Rh2CuAl (P4/mmm), neutral Cu-on-Rh antisite, 32-atom cell, from the pure elements; r2SCAN+SOC (remark: doubtful: it includes the strain energy of another functional's geometry); defect formation energy: 0.46 eV